{"formula": "WS2", "case": "primary W recoil, 2H, 6-fold S-coordinated PKA, 150 atoms, T = 0 K, r2SCAN+rVV10 lattice constants, PKA direction [-1 0.52 0.48 0.11] at 36° to a bond, impact parameter 0.9 Å on the W atom 3.0 Å ahead, one run, E_PKA = 35.7 eV", "xc": "HSE06 on r2SCAN geometries", "remark": "not checked against measurements; run without spin, though a magnetic state lies lower", "energy stored in the relaxed damage [eV]": 9.10}
{"formula": "InGaZnO4", "case": "primary O recoil, layered, Ga/Zn-ordered structure, axes b < a < c, bonded to 3 In and 1 Zn, 182-atom cell at 0 K, kicked about 3° off [010], 43° from pointing at a bonded neighbour, on a line that passes 0.2 Å from the O atom 3.3 Å ahead, one trajectory after a recoil of 14.3 eV", "xc": "r²SCAN", "remark": "not checked against measurements; may depend on the k-points and the cell's size", "energy stored in the relaxed damage [eV]": 6.12}
{"formula": "Si2N2O", "case": "primary Si recoil, sinoite structure, axes c < b < a, bonded to 3 N and 1 O, 200-atom cell at 0 K, recoil about 3° off [100] and 59° from pointing at a bonded neighbour, passing 1.5 Å from the N atom 0.9 Å ahead, single trajectory at 51.4 eV", "xc": "HSE06 on r2SCAN geometries", "remark": "not checked against measurements; run without spin, though a magnetic state lies lower", "energy stored in the relaxed damage [eV]": 20.59}
{"formula": "cubic GaP", "sg": "#216", "case": "primary P recoil, E_PKA = 39.1 eV, one run, T = 0 K, 144 atoms, CN = 4 (Ga), initial velocity along [0.32 -0.48 1], 26° off the PKA→bonded neighbor vector, impact parameter b = 1.0 Å to Ga 2.1 Å ahead", "xc": "r²SCAN", "remark": "not checked against measurements", "energy stored in the relaxed damage [eV]": 5.31}
{"formula": "Al2O3", "case": "primary Al recoil, corundum-type, single 15.7 eV recoil event in a cell of 190 atoms at 0 K, primary knock-on atom bonded to 6 O, launched ~3° off [000-1] and 61° off the vector to a bonded neighbour, aimed to miss the Al atom 3.8 Å ahead by 0.2 Å", "xc": "HSE06 on r2SCAN geometries", "remark": "not checked against measurements", "energy stored in the relaxed damage [eV]": 2.23}
{"formula": "Sb2Te3", "case": "primary Sb recoil, tetradymite structure, 6-fold coordinated by Te, 140-atom supercell at 0 K, r2SCAN+rVV10 lattice constants, recoil ~3° from [0001] and 53° from a bond direction, impact parameter 2.2 Å with the Te atom 4.8 Å ahead, single trajectory at 4.38 eV recoil energy", "xc": "r²SCAN", "remark": "not checked against measurements", "energy stored in the relaxed damage [eV]": 1.10}